Calculated properties

| Compound | Theory | Vertical distance across the interface [Å] |
|---|---|---|
| Ru(0001) on NaTaO3(001) (orthorhombic perovskite structure) | r2SCAN+rVV10 | 1.55 |
| Cu3Au(111) on top of scheelite-structured SrMoO4(001) | r2SCAN+rVV10 | 2.17 |
| Na(110) on C(0001) (graphite structure) | r2SCAN+rVV10 | 2.75 |
| Au(111) on top of ζ-Fe2N-structured Mo2C(101) | r2SCAN+rVV10 | 1.95 |
| Al(111) on Pb-ended PbTiO3(100) (tetragonal perovskite structure) | r2SCAN+rVV10 | 2.72 |
| Au(001) on top of anti-rutile-structured Ti2N(111) | r2SCAN+rVV10 | 2.11 |
| Zn(0001) on top of ThH2-structured Pt2Si(101) | r2SCAN+rVV10 | 2.04 |
| La(111) on top of Al2O3(100) (β-gallia type) | r2SCAN+rVV10 | 2.60 |